Computed values

- K₃Pt₄In₄ in I4̄3m, (1 0 0) surface plane: r2SCAN γ_surf 0.61 J m-2
- La₂TeI₂ in R3̄m, (0001) surface plane: r2SCAN+rVV10 γ_surf 0.10 J m-2
- Mg₃ZnGa₈Sn₄N₁₆ in I4̄m2, (1 0 2) surface plane: r2SCAN (remark: may be polar) γ_surf 2.39 J m-2
- Ta₄NbC₄ in I4/m, (0 0 1) surface plane: r2SCAN γ_surf 1.96 J m-2
- Cu₅V₂O₁₀ in P1̄, (0 1 2̄) surface plane: r2SCAN+U+rVV10 (remark: perhaps lowered by a distortion) γ_surf 0.86 J m-2
- Mn₂Ge in P6₃/mmc, (101̄2) surface plane: r2SCAN γ_surf 1.17 J m-2
- Zn₃Te₂Se in Cc, (3 3 1̄) surface plane: r2SCAN+rVV10 γ_surf 0.47 J m-2
- Y₃Ga₅O₁₂ in Ia3̄d, (1 0 0) surface plane: r2SCAN (remark: may be polar) γ_surf 1.70 J m-2